1. AlAs (aluminum arsenide) (space group F-43m, cubic), tensile axis ∥ [210], all other σ_ij = 0: DFT-r2SCAN dilatation at 1% applied strain in tension 0.5 %, dilatation at 2.5% applied strain in tension 1.1 %, dilatation at 5% applied strain in tension 2.3 %, dilatation at 7.5% applied strain in tension 3.3 %, dilatation at 10% applied strain in tension 4.5 %, dilatation at 12.5% applied strain in tension 5.4 %
2. H2C2O4-mediated scission of the Al–O bond of the Al2O3 cluster model Al(OH)2(H2O)-OAl(OH)2(H2O) in water, 3 additional explicit H₂O, etchant at 1 mol L⁻¹, path starting with binding of the new group at the metal center: ωB97M-V/C-PCM//B3LYP-D4 (remark: this method missed its lab check; includes the metal's uptake of water; the metal may hold too few waters; forms with a further bridge, which can be much lower, were left out) G(product complex) − G(separated reactants) at 25 °C -99.2 kJ/mol
3. the reaction cyclo[CH2CH2CHCHCH]* → CpH* + H* on Al/Ru-terminated RuAl(110): optB88-vdW//rev-vdW-DF2 (remark: the same calculation in rev-vdW-DF2 missed its lab check) intrinsic activation energy of the surface step, from the adsorbed reactant 0.17 eV
4. amorphous In-Ga oxide (In:Ga = 3:1), O atom (bonded to 2 In and 2 Ga; 2.71 Å from the defect) at interstitial H (charge -1; as H on metal; nearest metals Ga at 1.6 Å, In at 2.3 Å, In at 3.0 Å, Ga at 3.4 Å and In at 3.5 Å): LAK on r2SCAN geometries (remark: such values missed their lab check; a learned potential made the glass; usually not the lowest form at this charge; includes a lasting rearrangement of the glass; the sign means little, as η is near 1) NQCC C_Q for ¹⁷O -2.34 MHz
5. InAl3As4 (space group P-43m, cubic), Sc_In defect, ordered alloy: DFT-HSE06 minimum Sc–As interatomic distance in charge state 0 2.60 Å, scandium displacement from the lattice site in the 0 charge state 0.01 Å
6. Cu (copper) (space group Fm-3m, cubic), substitutional Co-Ti pair (both on Cu sites), supercell with 108 lattice sites: RPBE on rescaled r2SCAN geometries (remark: the same calculation in r2SCAN missed its lab check on indium's pairs in Cu and Ag; the functionals find different magnetic states) binding energy E_b in the most energetically favorable arrangement identified (positive values indicate attraction) 0.385 eV
7. 4H-silicon carbide, nearest-neighbor O_C–N_C pair, h-site C next to h-site C, N↑ − N↓ equivalent to 0 μB with defect charge +3 and 1 μB with defect charge +2: DD-r2SCAN (remark: the pair isn't bound at some charges; such values missed their lab check) E_em for electron capture at q = +3 (vertical, if radiative) 1.20 eV, vertical photoionization energy for electron emission from charge state +2 2.97 eV, vertical emission energy for radiative hole capture at charge state +2 0.53 eV, E_abs for hole photoemission to the valence band from q = +3 (vertical) 2.30 eV
8. a-InGaO (In:Ga = 1:2), O atom (of a hydroxyl; neighbours Ga at 1.90 Å (which has 4 O), Ga at 1.95 Å (5 O); H at 1.002 Å; 1.0 Å from the defect) at interstitial H (charge +1; as a hydroxyl; nearest metals Ga at 2.2 Å, Ga at 2.4 Å, Ga at 2.5 Å, In at 2.9 Å and Ga at 3.3 Å), broadening width 1 eV, energies corrected to reproduce the experimental peak in ZnO: r2SCAN with a full core hole (remark: such values missed their lab check; a learned potential made the glass) E_onset (O K-edge, σ = 0.25 Mb) 533.61 eV, intensity-weighted mean energy of the O K-edge absorption (528–548 eV) 539.90 eV, oxygen K-edge absorption peak energy (1st of 2 peaks) 537.2 eV, hν at the 2nd of 2 O K-edge absorption maxima 539.9 eV
9. oxidation of the Ge–H bond in the SiGe cluster model GeH2(SiH3)–H by H2SO5 in aqueous solution, concerted oxidation pathway, 3 extra explicit waters, 1 mol L⁻¹ pre-associated etchant: ωB97M-V/SMD//B3LYP-D4 (remark: this method missed its lab check; probably too high, as this functional overestimates saddles with a long O-O bond) electronic energy of the transition state relative to the separated reactants (Ge-O forms, H-O forms, Ge-H breaks, O-O breaks and H transfer) 89.0 kJ/mol
10. H2O2* dissociation to 2 OH* on Mo(110) pre-covered with 8.9 Cl atoms/nm², 1.12 nm² of surface per periodic cell: rev-vdW-DF2 (remark: not checked against measurements; an adsorbed state may be short-lived; only a state on top of the layer, and a chemisorbed one may have been missed; the layer rearranges into a higher form than its reference, and a lower one may exist) surface reaction energy ΔE, each adsorbate in its own cell -4.60 eV
11. ReCoB (space group Pnma, orthorhombic): DFT-r2SCAN (remark: not checked against measurements; the lattice has imaginary phonons at 295 K in one or more functionals) S_F, summed over both spins 22.6 Å⁻², average Fermi velocity 2.43 ×10⁵ m/s, N(E_F) 0.617 states/(eV atom)
12. O vacancy decorated with 2 F atoms near the (001) interface of monoclinic HfO2 on amorphous SiO2, z = 2.5 Å into m-HfO2, with z = 0 at interface 1: HISS (remark: one site in one model; the same calculation in HSE06 missed its lab check) defect level (+1/0) measured from the valence band edge of monoclinic HfO2 1.67 eV
13. h-BN (space group P63/mmc), Be on B's site, net spin 1 μB at charge 0 and 0 μB at charge -1: HISS (remark: such values missed their lab check) PL band width W(0 K) for electron capture by the 0 state 0.68 eV
14. (0001) face of beta-Si3N4 bearing 6.0 NH2 and 6.0 NH species per square nanometre, C atom (in C9H21O3Ti; bonded to H, O and 2 C; one of 3 alike) of the adsorbed product of the step N-H* + Ti(OiPr)4 → N-Ti(OiPr)3* + iPrOH, adsorbate coverage of 0.67 per nm²: HSE06 ΔSCF on r2SCAN+rVV10 geometries (remark: not checked against measurements; the product may have lower forms) core-level C 1s binding-energy shift (relative to C bonded to H, O and 2 C in gaseous Ti(OiPr)4) -0.96 eV
15. RuTi (space group Pm-3m, cubic), Sc_Ti defect: DFT-r2SCAN Bader charge on Sc 1.50 e, Sc site moment, m(Sc) 0 μB, V_rel 3.6 Å3, minimum Sc-Ru distance 2.70 Å, minimum Sc-Ti distance 3.08 Å
16. lone Pt adatom on an octahedrally coordinated (1T) HfSe2 monolayer: rev-vdW-DF2 (remark: the same calculation in r2SCAN+rVV10 missed its lab check on metal adatoms) adatom adsorption energy, E_ads = E(slab+atom) − E(slab) − E(atom) -4.697 eV
17. the fourth transition state in the aqueous cleavage of the Sc-O bond of Sc(OH)2(H2O)-OSi(OH)3 (a cluster model of a silicate of Sc) by H2O2 (keeping its O-O bond), 3 further explicit waters, etchant at 1 mol/L, a path on which the metal first binds the new group; at this point: Sc-O breaks: ωB97M-V/SMD//B3LYP-D4 Wiberg bond index of the Sc–O bond to the leaving group 0.07, central Sc atomic charge (IAO) 1.37 e, q_IAO(leaving O) -0.90 e
18. HCOOH* → COOH* + H* on Ir(211) at a MeCp precoverage of 1.6 nm⁻², 1.82 nm² of surface per periodic cell: harmonic transition-state theory on optB88-vdW//rev-vdW-DF2 (remark: the same calculation in rev-vdW-DF2 missed its lab check on clean surfaces' barriers; any barrier to entering the layer is left out) log10 of the reactive uptake coefficient at 300 °C, excluding site blocking by the layer 0.0
19. bare (100) face of TiN, N atom (in C2H6N; bonded to 2 C, and to 2 Ti of the surface) of the adsorbed product of the step Hf(NMe2)3* → Hf(NMe2)2* + NMe2* (earlier: Hf(NMe2)4 dissociates at its bond to NMe2), adsorbate coverage of 0.86 per nm²: PBEsol ΔSCF on r2SCAN+rVV10 geometries (remark: not checked against measurements; the program warned about the relaxation's electronic state; the product may have lower forms) work-function-corrected N 1s BE shift (adsorbate-free surface Φ added) relative to N bonded to 2 C and Hf in gas-phase TDMAHf -2.26 eV
20. Mo2C (space group Pbcn), Mn migration by the vacancy mechanism, on Mo's site, paired with a vacancy of Mo, axes a < c < b: optB86b-vdW on r2SCAN geometries Mn magnetic moment at the saddle point 2.45 μB
21. cubic zinc sulfide, S_Zn defect, global-minimum configuration found for each charge state: DFT-HSE06 (remark: not checked against measurements) Fermi level above E_V at which the stable charge state changes between 0 and -1, for a hydrostatic volume change of -1.5% 1.996 eV, Fermi level above E_V at which the stable charge state changes between 0 and -1, for a hydrostatic volume change of +1.5% 1.983 eV, thermodynamic transition level 0/-1 above the valence band edge for -2% biaxial strain on (001), in the most stable defect orientation 2.033 eV, thermodynamic transition level 0/-1 above the valence band edge for +2% biaxial strain on (001), in the most stable defect orientation 1.919 eV, ε(0/-1) − E_VBM for the lowest-energy orientation under [110] uniaxial stress at -1% strain 2.004 eV, ε(0/-1) − E_VBM for the lowest-energy orientation under [110] uniaxial stress at +1% strain 1.953 eV
22. metal-ferroelectric-metal stack of (111)-oriented Pca2_1 HfO2 and V(111) electrodes at zero bias, t = 6 cation planes, V (bcc) strained to film, abrupt, single-domain, P relative to Fm-3m fluorite: LDA on r2SCAN+rVV10 geometries (remark: the same calculation in r2SCAN+rVV10 missed its lab check; an electrode reconstructed; includes any change in the interface's bonding) ΔΦ_B for electrons (P away from electrode − P toward electrode) -0.15 eV
23. Os (space group P63/mmc), C trapped at a vacancy, C next to 5 Os, including the vacancy's formation, C taken from CH4 with release of H2: DFT-r2SCAN (remark: not checked against measurements) solution energy E_sol excluding zero-point energy 6.02 eV, E_sol (with ZPE) 5.46 eV
24. gaseous AlMe(hfac), name: (hexafluoroacetylacetonato)(methyl)aluminium: G0W0@ωB97X-D3(BJ)//ωB97X-D3(BJ) (remark: not checked against measurements) binding energy of occupied level 13, counted from the highest, with levels of like energy grouped 15.2 eV, binding energy of occupied level 14, counted from the highest, with levels of like energy grouped 15.2 eV, binding energy of occupied level 15, counted from the highest, with levels of like energy grouped 15.5 eV, binding energy of occupied level 16, counted from the highest, with levels of like energy grouped 15.6 eV, binding energy of occupied level 17, counted from the highest, with levels of like energy grouped 15.9 eV, binding energy of occupied level 18, counted from the highest, with levels of like energy grouped 16.6 eV